Relaxed structures from a DFT study of these cases:
- an N dangling bond (backed by two Si and one Ga) with added F near the interface of Si3N4 on the polar faces of Al0.25Ga0.75N
- an N dangling bond (backed by two Si and one Ga) near the interface of Si3N4 on the polar faces of Al0.25Ga0.75N

They can include metastable forms and reference structures, such as a clean host or a free molecule. Learned potentials proposed many of the starting structures, and made any amorphous part.

A periodic cell (Al20FGa55H20N146Si50, charge -2), relaxed in r2SCAN:
292
Lattice="11.4786 0 0 -0.4415 11.4701 0 -0.3003 -0.2072 23.7841" pbc="T T T"
H 7.272 10.326 0.013
N 10.197 1.204 0.473
N 0.042 6.633 0.539
N 9.173 4.411 0.678
N 6.99 1.984 0.775
N 3.829 2.719 0.829
N 0.748 3.525 0.835
N 6.089 5.031 0.761
N 2.126 8.901 0.83
N 10.563 9.684 0.81
N 4.303 11.082 0.775
N 1.635 0.419 0.937
N 3.102 5.81 0.935
N 8.303 7.376 0.911
N 5.243 8.046 0.9
N 7.468 10.428 0.998
Ga 8.742 2.5 1.237
Al 0.404 1.682 1.349
Ga 10.14 7.86 1.325
Al 9.25 10.973 1.305
Ga 6.535 0.282 1.417
Ga 3.359 0.898 1.43
Ga 5.687 3.193 1.389
Ga 2.579 4.102 1.449
Ga 10.95 4.877 1.394
Ga 7.834 5.576 1.438
Al 4.764 6.272 1.442
Ga 1.791 7.052 1.368
Al 0.84 10.191 1.404
Ga 6.987 8.637 1.534
Ga 3.901 9.334 1.489
N 8.791 2.52 3.242
N 9.229 10.942 3.22
N 0.361 1.76 3.262
N 5.663 3.326 3.345
N 10.966 4.852 3.303
N 10.104 7.847 3.282
N 0.863 10.079 3.312
N 6.529 0.211 3.36
N 3.493 0.959 3.374
N 2.579 4.063 3.395
N 7.825 5.553 3.358
N 4.825 6.333 3.362
N 1.738 7.117 3.362
N 6.948 8.618 3.44
N 3.898 9.324 3.411
Ga 1.688 0.449 3.918
Ga 10.099 1.247 3.937
Ga 6.998 2.018 3.929
Ga 9.203 4.292 3.947
Al 3.043 5.834 3.925
Ga 10.549 9.654 3.926
Ga 3.905 2.758 3.986
Ga 0.807 3.524 3.962
Al 6.089 5.06 3.97
Ga -0.032 6.615 3.99
Ga 8.333 7.348 3.975
Al 5.218 8.083 4.011
Al 2.138 8.86 3.994
Ga 7.457 10.44 3.966
Ga 4.347 11.149 4.032
N 6.109 5.046 5.849
N 3.001 5.851 5.843
N 1.7 0.463 5.881
N 10.1 1.234 5.88
N 6.988 1.962 5.889
N 3.9 2.755 5.921
N 0.778 3.555 5.908
N 9.255 4.308 5.888
N -0.028 6.567 5.933
N 8.339 7.366 5.904
N 5.193 8.134 5.885
N 2.167 8.857 5.889
N 10.539 9.658 5.869
N 7.426 10.461 5.909
N 4.375 11.133 5.975
Al 6.554 0.218 6.538
Ga 8.762 2.506 6.512
Ga 5.675 3.263 6.543
Ga 2.574 4.056 6.528
Al 10.983 4.81 6.523
Ga 7.876 5.563 6.503
Ga 4.778 6.323 6.523
Al 1.724 7.102 6.498
Ga 10.116 7.884 6.54
Ga 6.98 8.65 6.512
Al 3.897 9.372 6.528
Ga 9.215 10.924 6.548
Ga 3.461 0.967 6.57
Ga 0.391 1.746 6.552
Ga 0.832 10.15 6.556
N 6.548 0.221 8.429
N 8.757 2.512 8.434
N 10.993 4.802 8.407
N 7.829 5.558 8.427
N 1.729 7.103 8.38
N 6.947 8.631 8.441
N 3.925 9.337 8.407
N 3.435 1.004 8.52
N 0.435 1.713 8.5
N 5.639 3.287 8.489
N 2.621 4.012 8.477
N 4.831 6.316 8.47
N 10.11 7.925 8.469
N 0.848 10.197 8.514
N 9.219 10.928 8.482
Ga 9.201 4.311 9.048
Ga -0.041 6.613 9.042
Ga 8.319 7.366 9.027
Al 5.222 8.094 9.034
Ga 10.098 1.256 9.107
Ga 6.993 1.998 9.12
Al 3.908 2.76 9.116
Ga 0.844 3.53 9.133
Al 6.114 5.034 9.067
Ga 3.023 5.82 9.102
Ga 2.158 8.868 9.126
Ga 7.44 10.415 9.113
Ga 4.33 11.139 9.093
Al 1.724 0.461 9.165
Ga 10.556 9.714 9.221
N 8.347 7.384 10.92
N 5.192 8.078 10.903
N 10.111 1.346 11.003
N 3.909 2.764 11.003
N 9.192 4.309 10.951
N 6.132 4.998 10.952
N 2.961 5.844 11.039
N -0.021 6.656 10.955
N 7.455 10.401 11.043
N 4.288 11.05 11.019
N 1.69 0.459 11.068
N 7.047 1.979 11.071
N 0.826 3.522 11.111
N 2.18 8.816 11.084
N 10.558 9.777 11.215
Ga 10.952 4.875 11.542
Al 0.367 1.731 11.632
Ga 7.869 5.621 11.608
Ga 4.785 6.263 11.571
Ga 10.089 7.93 11.624
Ga 6.97 8.597 11.564
Al 3.935 9.271 11.622
Ga 6.514 0.158 11.663
Ga 3.478 0.958 11.722
Al 8.8 2.549 11.657
Ga 5.68 3.215 11.661
Al 1.667 7.078 11.685
Ga 2.603 4.054 11.785
Ga 0.933 10.131 11.874
Ga 9.143 11.111 11.856
H 0.292 1.588 13.21
H 3.605 1.052 13.281
N 8.887 0.461 13.427
N 8.928 3.099 13.404
N 6.865 8.112 13.376
N 6.148 -0.115 13.477
N 10.81 5.234 13.464
N 8.072 5.812 13.504
N 4.929 6.042 13.467
N 9.983 7.812 13.507
N 1.394 7.163 13.555
N 4.031 8.662 13.56
N 5.574 3.09 13.732
N 2.928 4.213 13.66
N 1.559 9.842 13.825
H -0.017 4.554 13.889
H 4.302 9.589 13.942
H 6.542 3.359 13.953
Si 9.153 4.654 13.978
Si 5.432 7.542 14.047
Si 8.358 7.458 14.007
Si -0.217 6.859 14.12
Si 4.538 4.575 14.216
F 8.311 9.798 14.166
H 0.418 2.68 14.292
Si 2.372 8.36 14.321
Si 7.22 11.05 14.389
Si 5.749 1.219 14.504
Si 8.814 1.779 14.473
N 0.53 3.41 15.011
Si 2.152 3.88 15.129
Si 0.867 10.615 15.114
N 7.309 1.382 15.214
N 1.501 0.817 15.376
N 10.657 10.639 15.544
N 9.218 4.399 15.643
N 3.346 2.735 15.736
N 8.416 7.779 15.746
N 4.659 0.454 15.786
N 10.064 1.868 15.754
N 5.658 7.636 15.759
N 6.582 10.184 15.808
N -0.379 6.808 15.882
Si 10.595 3.466 16.031
N 4.71 4.808 15.95
N 2.787 8.057 16.02
Si -0.164 0.803 16.092
Si 3.012 1.165 16.134
H 9.093 5.184 16.264
N 1.951 5.25 16.255
Si 7.01 8.593 16.286
Si 9.786 7.587 16.745
Si 4.535 3.322 16.845
Si 4.354 7.93 16.753
N 1.282 10.046 16.771
Si 5.282 10.851 16.756
H 6.419 2.05 16.915
Si 0.498 5.756 17.005
Si 3.449 5.377 17.05
Si -0.378 10.211 17.148
N 4.243 9.57 17.409
N 11.076 4.208 17.483
Si 2.507 9.181 17.451
N 5.701 2.356 17.592
H 6.801 6.043 17.709
N 2.594 1.333 17.8
N 10.299 8.917 17.799
N -0.175 0.325 17.858
N 9.399 6.44 17.959
N 4.045 6.689 17.956
N 7.073 8.745 18.02
N 6.859 0.112 18.053
N 3.495 3.997 18.072
H 1.992 0.615 18.172
H 8.789 2.135 18.412
N 0.606 6.741 18.457
Si 7.926 5.996 18.653
Si 7.367 10.343 18.73
Si 2.658 2.723 18.788
Si 10.06 3.885 18.908
Si 5.934 1.265 19.003
N 9.621 2.205 18.997
N 8.35 4.431 19.204
Si 10.566 6.513 19.23
N 2.105 8.848 19.202
Si 10.345 0.681 19.264
N 8.969 10.66 19.381
Si 10.11 9.295 19.493
Si 6.492 8.116 19.573
Si 4.264 6.275 19.67
N 4.975 -0.058 19.825
N 1.278 3.024 19.822
Si 1.605 7.268 19.796
N 10.918 4.978 19.947
N 3.772 2.316 20.013
N 5.42 4.905 20.03
N 2.559 5.856 20.144
N 7.494 6.859 20.117
N 4.886 7.916 20.137
N 6.383 2.476 20.237
N 9.903 7.772 20.185
N 6.631 9.745 20.18
Si 7.102 4.041 20.289
N 2.134 0.315 20.38
Si 1.712 10.06 20.439
Si 1.117 4.652 20.464
N -0.032 9.886 20.465
Si 4.882 3.372 20.608
Si 3.766 0.748 20.652
Si 4.779 9.737 20.655
Si 1.117 1.596 20.904
N 10.976 0.937 21
H -0.394 10.703 20.972
Si 8.691 7.377 21.323
N 0.707 7.372 21.43
H 0.164 8.236 21.384
N 3.134 9.872 21.541
Si 7.258 10.09 21.769
N 8.362 0.281 22.022
N 7.345 4.318 22.036
N 0.772 4.829 22.186
N 9.543 6.032 22.225
N 8.204 8.746 22.189
N 4.066 0.942 22.337
N 4.506 3.651 22.273
N 5.529 10.146 22.269
H 7.558 0.824 22.359
Si 9.803 1.258 22.363
N 1.659 2.296 22.396
N 10.102 3.038 22.381
H 5.474 6.146 22.394
Si -0.165 6.243 22.498
Si 8.954 4.408 22.684
Si 5.763 4.753 22.788
Si 4.046 10.827 22.806
Si 3.417 2.416 22.89
Si 0.366 3.351 22.894
H 1.902 8.673 23.592
H 10.207 9.452 23.57
H 7.948 7.334 23.685
H 4.973 7.9 23.663

A periodic cell (Al20FGa55H20N146Si50, charge -1, net moment 1 μB), relaxed in r2SCAN:
292
Lattice="11.4786 0 0 -0.4415 11.4701 0 -0.3003 -0.2072 23.7841" pbc="T T T"
H 7.269 10.325 0.016
N 10.195 1.203 0.474
N 0.04 6.633 0.54
N 9.172 4.411 0.679
N 6.988 1.984 0.778
N 3.827 2.719 0.832
N 0.747 3.524 0.837
N 6.087 5.031 0.764
N 2.124 8.902 0.832
N 10.561 9.684 0.812
N 4.302 11.082 0.778
N 1.634 0.42 0.94
N 3.1 5.81 0.938
N 8.302 7.375 0.914
N 5.242 8.046 0.903
N 7.466 10.427 1.001
Ga 8.74 2.501 1.237
Al 0.403 1.682 1.35
Ga 10.138 7.861 1.325
Al 9.248 10.972 1.306
Ga 6.534 0.282 1.419
Ga 3.358 0.897 1.433
Ga 5.685 3.193 1.391
Ga 10.949 4.876 1.396
Ga 7.833 5.576 1.439
Al 4.762 6.273 1.444
Ga 1.79 7.053 1.369
Al 0.839 10.191 1.405
Ga 2.577 4.102 1.451
Ga 6.985 8.637 1.536
Ga 3.9 9.333 1.491
N 8.79 2.52 3.245
N 9.228 10.942 3.223
N 0.36 1.76 3.265
N 5.661 3.326 3.349
N 10.965 4.852 3.306
N 10.103 7.848 3.284
N 0.862 10.079 3.314
N 6.527 0.211 3.364
N 3.492 0.959 3.377
N 2.577 4.063 3.397
N 7.824 5.553 3.361
N 4.824 6.334 3.365
N 1.737 7.117 3.364
N 6.947 8.618 3.443
N 3.897 9.324 3.414
Ga 1.686 0.449 3.915
Ga 10.098 1.247 3.935
Ga 6.997 2.018 3.926
Ga 9.202 4.293 3.945
Al 3.043 5.835 3.922
Ga 10.548 9.655 3.924
Ga 3.903 2.759 3.985
Ga 0.806 3.525 3.96
Al 6.087 5.061 3.969
Ga -0.032 6.616 3.987
Ga 8.332 7.348 3.972
Al 5.216 8.083 4.011
Al 2.138 8.86 3.993
Ga 7.456 10.439 3.964
Ga 4.345 11.148 4.031
N 3.001 5.851 5.845
N 1.7 0.464 5.883
N 10.1 1.235 5.883
N 6.988 1.963 5.891
N 3.899 2.756 5.924
N 0.779 3.555 5.91
N 9.255 4.31 5.89
N 6.108 5.048 5.852
N -0.028 6.568 5.934
N 8.338 7.367 5.904
N 5.193 8.134 5.887
N 2.167 8.858 5.891
N 10.539 9.659 5.871
N 7.425 10.462 5.912
N 4.373 11.134 5.978
Al 6.551 0.219 6.531
Ga 0.392 1.746 6.546
Ga 8.761 2.509 6.504
Ga 5.673 3.264 6.536
Ga 2.575 4.057 6.523
Al 10.985 4.811 6.517
Ga 7.874 5.565 6.496
Ga 4.777 6.324 6.52
Al 1.724 7.102 6.494
Ga 10.115 7.883 6.532
Ga 6.979 8.65 6.505
Al 3.896 9.372 6.525
Ga 0.834 10.151 6.549
Ga 9.214 10.923 6.54
Ga 3.459 0.968 6.565
N 6.545 0.221 8.429
N 8.757 2.517 8.434
N 10.997 4.804 8.407
N 7.828 5.563 8.426
N 1.73 7.104 8.38
N 6.946 8.632 8.441
N 3.926 9.336 8.41
N 3.433 1.005 8.523
N 0.435 1.714 8.504
N 5.638 3.287 8.489
N 2.622 4.013 8.479
N 4.832 6.318 8.473
N 10.109 7.923 8.467
N 0.85 10.198 8.514
N 9.218 10.928 8.483
Ga 9.203 4.322 9.026
Ga -0.038 6.616 9.032
Ga 8.318 7.369 9.019
Al 5.223 8.095 9.033
Ga 10.099 1.26 9.084
Ga 6.99 2 9.102
Al 3.907 2.76 9.11
Ga 0.848 3.531 9.126
Al 6.112 5.035 9.058
Ga 3.024 5.822 9.097
Ga 2.158 8.867 9.12
Ga 7.436 10.414 9.092
Ga 4.323 11.139 9.08
Al 1.724 0.461 9.163
Ga 10.562 9.707 9.197
N 9.199 4.331 10.939
N 6.133 4.996 10.948
N 8.345 7.389 10.919
N 5.202 8.082 10.911
N 10.098 1.35 10.996
N 3.912 2.765 11.005
N 2.964 5.847 11.039
N -0.019 6.662 10.95
N 7.45 10.407 11.037
N 4.282 11.049 11.015
N 1.689 0.462 11.075
N 7.054 1.979 11.066
N 0.828 3.521 11.114
N 2.18 8.817 11.083
N 10.561 9.775 11.208
Ga 10.966 4.883 11.527
Ga 6.492 0.158 11.626
Al 0.365 1.732 11.631
Al 8.802 2.595 11.589
Ga 7.864 5.629 11.591
Ga 4.786 6.264 11.567
Ga 10.089 7.923 11.62
Ga 6.976 8.598 11.569
Al 3.933 9.267 11.619
Ga 3.478 0.963 11.72
Ga 5.681 3.215 11.652
Al 1.668 7.08 11.682
Ga 9.153 11.09 11.748
Ga 2.61 4.059 11.784
Ga 0.942 10.131 11.876
H 0.255 1.569 13.209
H 3.647 1.06 13.281
N 8.914 3.038 13.38
N 6.904 8.168 13.411
N 6.173 -0.068 13.456
N 8.958 0.403 13.467
N 10.802 5.217 13.453
N 8.065 5.785 13.496
N 4.968 6.054 13.463
N 9.975 7.804 13.505
N 1.387 7.156 13.552
N 4.038 8.664 13.562
N 2.948 4.232 13.659
N 5.594 3.085 13.75
N 1.564 9.837 13.823
H 6.564 3.365 13.95
H -0.016 4.543 13.875
Si 9.152 4.619 13.948
Si 8.364 7.424 14.015
H 4.284 9.588 13.96
Si -0.222 6.85 14.12
Si 5.449 7.56 14.052
Si 4.553 4.595 14.223
H 0.435 2.671 14.293
Si 2.37 8.35 14.323
F 8.375 9.93 14.309
Si 7.15 11.058 14.448
Si 5.73 1.251 14.498
Si 8.847 1.801 14.546
N 0.545 3.41 15.002
Si 2.166 3.892 15.126
Si 0.879 10.612 15.115
N 7.336 1.342 15.201
N 1.519 0.816 15.371
N 10.668 10.653 15.54
N 9.214 4.353 15.614
N 3.356 2.742 15.729
N 8.411 7.777 15.745
N 4.665 0.463 15.778
N 10.097 1.865 15.764
N 5.654 7.628 15.764
N 6.523 10.165 15.812
N -0.389 6.797 15.877
Si 10.62 3.474 16.032
N 4.714 4.818 15.955
N 2.783 8.049 16.018
Si -0.127 0.802 16.113
Si 3.021 1.175 16.134
H 9.042 5.133 16.233
N 1.951 5.255 16.252
Si 6.999 8.583 16.297
Si 9.781 7.578 16.749
Si 4.536 3.331 16.85
Si 4.346 7.927 16.756
N 1.277 10.036 16.767
Si 5.253 10.846 16.778
H 6.425 2.055 16.937
Si 0.5 5.76 17.007
Si 3.445 5.382 17.057
Si -0.383 10.204 17.145
N 4.223 9.568 17.412
N 11.077 4.214 17.481
Si 2.492 9.168 17.461
N 5.699 2.36 17.595
H 6.801 6.041 17.709
N 2.6 1.337 17.794
N 10.287 8.914 17.793
N -0.166 0.321 17.861
N 6.846 0.111 18.049
N 9.395 6.43 17.957
N 4.04 6.693 17.961
N 7.069 8.747 18.022
N 3.491 3.998 18.07
H 2.023 0.605 18.181
H 8.758 2.139 18.465
N 0.603 6.745 18.454
Si 7.922 5.992 18.658
Si 7.361 10.345 18.735
Si 2.66 2.723 18.792
Si 10.058 3.886 18.911
Si 5.922 1.266 19.015
N 9.628 2.206 18.989
N 8.348 4.426 19.204
Si 10.563 6.511 19.232
N 2.097 8.845 19.205
Si 10.347 0.681 19.269
N 8.966 10.664 19.371
Si 10.104 9.294 19.493
Si 6.49 8.116 19.58
Si 4.262 6.274 19.678
N 4.971 -0.062 19.826
N 1.28 3.022 19.822
Si 1.6 7.266 19.802
N 10.921 4.977 19.944
N 3.783 2.308 20.003
N 5.418 4.902 20.028
N 2.555 5.854 20.143
N 7.492 6.857 20.118
N 4.883 7.916 20.139
N 6.385 2.474 20.241
N 9.898 7.771 20.18
N 6.629 9.745 20.183
Si 7.101 4.041 20.296
N 2.132 0.314 20.376
Si 1.707 10.06 20.443
Si 1.117 4.65 20.469
N -0.038 9.886 20.461
Si 4.882 3.37 20.613
Si 3.763 0.744 20.657
Si 4.774 9.734 20.662
Si 1.115 1.594 20.907
N 10.975 0.936 21
H -0.401 10.702 20.97
Si 8.69 7.375 21.326
N 0.701 7.37 21.427
H 0.158 8.234 21.382
N 3.13 9.873 21.542
Si 7.255 10.091 21.774
N 8.359 0.282 22.02
N 7.343 4.319 22.038
N 0.77 4.828 22.188
N 9.542 6.031 22.224
N 8.203 8.746 22.187
N 4.063 0.941 22.338
N 4.502 3.649 22.273
N 5.525 10.145 22.271
H 7.555 0.826 22.355
Si 9.8 1.257 22.367
N 1.658 2.295 22.397
N 10.101 3.037 22.38
H 5.468 6.145 22.395
Si -0.167 6.242 22.502
Si 8.952 4.407 22.687
Si 5.76 4.753 22.793
Si 4.043 10.827 22.811
Si 3.415 2.415 22.895
Si 0.363 3.35 22.897
H 1.902 8.674 23.595
H 10.206 9.453 23.572
H 7.945 7.331 23.687
H 4.971 7.9 23.666

A periodic cell (Al20FGa55H20N146Si50), relaxed in r2SCAN:
292
Lattice="11.4786 0 0 -0.4415 11.4701 0 -0.3003 -0.2072 23.7841" pbc="T T T"
H 7.284 10.313 0.021
N 10.195 1.199 0.48
N 0.039 6.629 0.546
N 9.17 4.404 0.684
N 6.99 1.978 0.783
N 3.83 2.715 0.837
N 0.747 3.52 0.844
N 6.088 5.024 0.768
N 2.126 8.895 0.833
N 10.563 9.678 0.817
N 4.302 11.08 0.78
N 1.636 0.415 0.946
N 3.102 5.802 0.942
N 8.303 7.368 0.921
N 5.244 8.039 0.905
N 7.469 10.421 1.007
Ga 8.741 2.495 1.243
Ga 10.14 7.855 1.329
Al 9.251 10.966 1.312
Ga 6.536 0.275 1.42
Ga 3.36 0.894 1.435
Al 0.404 1.677 1.353
Ga 5.687 3.186 1.395
Ga 10.948 4.87 1.399
Ga 7.833 5.569 1.444
Al 4.764 6.266 1.446
Ga 1.792 7.045 1.367
Al 0.841 10.184 1.406
Ga 2.578 4.095 1.455
Ga 6.986 8.63 1.538
Ga 3.903 9.328 1.488
N 9.233 10.932 3.231
N 0.361 1.75 3.269
N 8.793 2.509 3.252
N 10.967 4.839 3.31
N 10.107 7.836 3.289
N 0.867 10.069 3.318
N 6.532 0.201 3.369
N 3.497 0.951 3.38
N 5.665 3.316 3.354
N 2.58 4.051 3.403
N 7.827 5.54 3.366
N 4.829 6.323 3.368
N 1.742 7.106 3.364
N 6.952 8.608 3.447
N 3.903 9.315 3.413
Ga 1.69 0.441 3.908
Ga 10.101 1.237 3.939
Ga 7 2.009 3.926
Ga 9.205 4.281 3.947
Al 3.048 5.823 3.92
Ga 10.553 9.643 3.924
Ga 3.908 2.749 3.986
Ga 0.809 3.513 3.961
Al 6.091 5.05 3.972
Ga -0.025 6.601 3.982
Ga 8.335 7.335 3.967
Al 5.22 8.072 4.007
Al 2.145 8.848 3.986
Ga 7.46 10.429 3.963
Ga 4.348 11.138 4.027
N 3.009 5.835 5.846
N 1.706 0.456 5.88
N 10.105 1.22 5.894
N 6.994 1.952 5.897
N 3.905 2.744 5.929
N 0.785 3.536 5.916
N 9.26 4.292 5.896
N 6.114 5.034 5.858
N -0.017 6.544 5.931
N 8.341 7.347 5.901
N 5.199 8.12 5.887
N 2.179 8.84 5.886
N 10.547 9.641 5.878
N 7.431 10.448 5.918
N 4.377 11.121 5.98
Al 6.554 0.209 6.523
Ga 0.399 1.73 6.547
Ga 8.765 2.494 6.507
Ga 5.679 3.251 6.536
Ga 2.579 4.044 6.52
Al 10.99 4.79 6.518
Ga 7.882 5.546 6.495
Ga 4.783 6.311 6.516
Al 1.732 7.086 6.485
Ga 10.122 7.852 6.507
Ga 6.985 8.631 6.491
Al 3.905 9.358 6.519
Ga 0.854 10.139 6.524
Ga 9.221 10.907 6.535
Ga 3.464 0.957 6.56
N 6.545 0.212 8.426
N 8.761 2.496 8.448
N 11 4.772 8.413
N 7.839 5.54 8.432
N 1.74 7.087 8.376
N 10.119 7.872 8.441
N 6.957 8.609 8.435
N 3.941 9.322 8.41
N 3.436 0.995 8.526
N 0.439 1.692 8.518
N 5.645 3.273 8.497
N 2.624 4 8.481
N 4.84 6.306 8.475
N 0.886 10.185 8.489
N 9.23 10.9 8.499
Ga 9.209 4.299 9.041
Ga -0.022 6.579 9.022
Ga 8.328 7.346 9.007
Al 5.235 8.08 9.028
Ga 10.107 1.251 9.076
Ga 6.992 1.986 9.108
Al 3.91 2.751 9.102
Ga 0.856 3.511 9.13
Al 6.12 5.024 9.053
Ga 3.034 5.806 9.09
Ga 2.176 8.846 9.109
Ga 10.612 9.639 9.103
Ga 7.419 10.393 9.052
Ga 4.324 11.128 9.067
Al 1.734 0.442 9.163
N 6.141 4.998 10.945
N 0.003 6.615 10.943
N 8.357 7.37 10.915
N 5.227 8.085 10.915
N 10.092 1.288 11.033
N 3.91 2.76 11.004
N 9.202 4.288 10.965
N 2.979 5.834 11.036
N 7.444 10.398 11.024
N 4.285 11.047 11.009
N 1.705 0.444 11.102
N 7.048 1.966 11.085
N 0.829 3.488 11.124
N 2.204 8.795 11.078
N 10.642 9.674 11.082
Ga 9.238 10.935 11.415
Ga 10.974 4.851 11.54
Ga 6.494 0.158 11.64
Al 8.793 2.551 11.63
Ga 5.68 3.231 11.639
Ga 7.873 5.611 11.591
Ga 4.796 6.27 11.559
Ga 10.12 7.869 11.586
Ga 6.999 8.584 11.564
Al 3.946 9.264 11.614
Ga 3.5 0.966 11.693
Al 0.372 1.707 11.658
Al 1.684 7.061 11.681
Ga 2.607 4.055 11.785
Ga 0.968 10.098 11.866
H 0.244 1.558 13.23
H 3.802 1.189 13.315
N 5.965 -0.051 13.445
N 8.92 2.994 13.425
F 9.414 10.797 13.389
N 10.793 5.218 13.462
N 8.072 5.811 13.504
N 5.002 6.121 13.456
N 1.396 7.163 13.548
N 10 7.832 13.481
N 6.971 8.313 13.457
N 4.048 8.701 13.562
N 5.535 3.16 13.703
N 2.933 4.284 13.659
N 1.545 9.845 13.831
N 8.755 0.217 13.861
H -0.028 4.545 13.895
H 4.26 9.644 13.936
H 6.507 3.367 13.956
Si 9.142 4.61 13.955
Si 8.4 7.456 14.01
Si -0.213 6.859 14.12
Si 5.481 7.63 14.051
Si 4.539 4.667 14.206
H 0.417 2.655 14.31
Si 2.373 8.361 14.324
Si 5.435 1.326 14.4
Si 6.819 11.185 14.536
Si 8.769 1.806 14.645
N 0.528 3.402 15.011
N 7.15 1.406 15.119
Si 2.152 3.901 15.122
Si 0.844 10.61 15.131
N 1.459 0.819 15.388
N 9.196 4.357 15.623
N 10.64 10.63 15.603
N 3.344 2.722 15.703
N 8.46 7.89 15.72
N 4.582 0.438 15.795
N 10.046 1.871 15.827
N 5.677 7.648 15.765
N 6.513 10.169 15.825
N 4.688 4.825 15.941
N -0.388 6.816 15.876
Si 10.607 3.479 16.049
N 2.793 8.057 16.013
Si -0.177 0.79 16.155
Si 2.956 1.171 16.163
H 9.034 5.14 16.242
N 1.936 5.26 16.248
Si 7.017 8.592 16.312
Si 4.513 3.332 16.835
Si 9.801 7.614 16.761
Si 4.354 7.925 16.757
N 1.29 10.048 16.777
Si 5.21 10.859 16.812
H 6.38 2.037 16.913
Si 0.491 5.767 17.014
Si 3.43 5.39 17.055
Si -0.359 10.211 17.201
N 4.227 9.557 17.43
N 11.067 4.227 17.487
Si 2.494 9.163 17.473
N 5.67 2.354 17.58
H 6.799 6.056 17.7
N 2.546 1.363 17.809
N 10.31 8.919 17.833
N -0.162 0.329 17.901
N 9.387 6.452 17.947
N 6.833 0.12 18.044
N 4.039 6.696 17.957
N 7.078 8.765 18.024
N 3.475 4 18.053
H 1.956 0.646 18.203
H 8.727 2.153 18.541
N 0.599 6.75 18.455
Si 7.919 6.003 18.654
Si 7.357 10.362 18.747
Si 2.645 2.741 18.804
Si 10.052 3.894 18.923
Si 5.902 1.28 19.016
N 9.626 2.216 19.012
N 8.343 4.437 19.198
Si 10.556 6.522 19.232
N 2.088 8.85 19.211
Si 10.341 0.69 19.303
N 8.958 10.674 19.387
Si 10.097 9.301 19.526
Si 6.487 8.125 19.585
Si 4.259 6.279 19.681
N 4.961 -0.057 19.818
N 1.273 3.033 19.837
Si 1.593 7.269 19.811
N 10.913 4.99 19.949
N 3.786 2.313 19.993
N 5.412 4.908 20.023
N 2.553 5.859 20.142
N 7.486 6.863 20.114
N 4.879 7.923 20.135
N 6.383 2.485 20.23
N 9.889 7.771 20.192
N 6.621 9.755 20.184
Si 7.097 4.053 20.295
N 2.125 0.32 20.38
Si 1.109 4.659 20.48
N -0.043 9.889 20.488
Si 1.702 10.065 20.454
Si 4.879 3.376 20.614
Si 3.757 0.75 20.657
Si 4.766 9.739 20.665
Si 1.112 1.598 20.921
N 10.974 0.935 21.019
H -0.4 10.707 21
Si 8.681 7.374 21.336
N 0.697 7.37 21.432
H 0.158 8.236 21.392
N 3.125 9.878 21.544
Si 7.247 10.097 21.779
N 8.354 0.286 22.028
N 7.34 4.321 22.037
N 0.764 4.831 22.195
N 9.534 6.031 22.231
N 8.192 8.749 22.187
N 4.063 0.945 22.336
N 4.5 3.651 22.273
N 5.519 10.15 22.27
H 7.552 0.829 22.371
Si 9.796 1.258 22.384
N 1.659 2.298 22.405
N 10.1 3.038 22.387
H 5.467 6.144 22.399
Si -0.173 6.243 22.509
Si 8.949 4.405 22.693
Si 5.759 4.752 22.798
Si 4.04 10.831 22.815
Si 3.415 2.417 22.9
Si 0.362 3.351 22.904
H 1.902 8.667 23.595
H 10.209 9.448 23.576
H 7.946 7.319 23.694
H 4.975 7.89 23.668
